Simulation summary

r²SCAN+rVV10 predicts that a loss peak (mostly the O-H stretch of hydrogen-bonded OH bonded to Si; the higher in wavenumber of 2 such) in the infrared difference spectrum (after less before, reacting groups only, field normal to the surface, 20 cm-1 line width) of the step O-H* + O-Hf(C5H5)(NMe2)2* → (O)2Hf(C5H5)(NMe2)* + HNMe2 (earlier: HfCp(NMe2)3 binds at O-H and loses NMe2 as HNMe2) on OH-terminated amorphous SiO2 (4.1 OH nm⁻²) (in-plane cell area of 1.5 nm²) (remark: such values missed their lab check in r2SCAN+rVV10; one small patch, and a learned potential made the glass; the product may have lower forms) has a harmonic wavenumber of 3534 cm-1.